- hexagonal Si3N4 (P6_3/m), β-Si3N4 prototype, stretched along [2-1-10] with all other strains free to relax: PBEsol (remark: not checked against measurements; the crystal gives way abruptly) critical engineering strain εc at peak tensile stress 20.3 %
- cubic SrTiO3 (Pm-3m), cubic perovskite structure, in tension along [110], other stresses relaxed: PBEsol (remark: not checked against measurements; in r2SCAN the structure is unstable, or nearly so, even before it's strained; earlier instabilities weren't tested) critical engineering strain εc at peak tensile stress 42.5 %